DFT results

We ran r2SCAN+rVV10//rev-vdW-DF2 on the reaction Rh(C2H4)2(Cp)* + O* → Rh(C2H4)2* + cyclo[CH(O)CHCHCHCH]* on Rh(111) precovered with 5.1 O per nm² (periodic surface cell of 1.57 square nanometres) (remark: the same calculation in rev-vdW-DF2 missed its lab check on clean surfaces' barriers; only an estimate, as no saddle converged; the slab's lower magnetic state isn't used; the clean surface's cell may differ in width; the clean surface's value is doubtful; it binds differently on the clean surface) and found that its change in apparent activation energy relative to the clean surface, both measured from the gas phase is 1.52 eV.
We ran r2SCAN+rVV10//rev-vdW-DF2 on the reaction H2O* → OH* + H* on Ru(0001) precovered with 2.5 acac per nm² (1.59 nm² cell, acac: acetylacetonate) (remark: the same calculation in rev-vdW-DF2 missed its lab check on clean surfaces' barriers; the clean surface's cell may differ in width) and found that its change in apparent activation energy relative to the clean surface, both measured from the gas phase is -0.11 eV.
We ran rev-vdW-DF2 on the reaction CH3OH* → CH2OH* + H* on Mo(110) precovered with 2.9 (CH3)3CN per nm² (1.75 nm² cell) (remark: this method missed its lab check on clean surfaces' barriers; the clean surface's cell may differ in width) and found that its change in apparent activation energy relative to the clean surface, both measured from the gas phase is 0.48 eV.
When the reaction Ir(C2H4)2(acac)* → Ir(C2H4)(acac)* + C2H4* on Ir(211) precovered with 5.5 H per nm² (1.82 nm² cell, acac: acetylacetonate) is calculated with r2SCAN+rVV10//rev-vdW-DF2 (remark: the same calculation in rev-vdW-DF2 missed its lab check on clean surfaces' barriers; DFT didn't follow the whole path; the clean surface's value is doubtful), the change in apparent activation energy relative to the clean surface, both measured from the gas phase is 1.12 eV.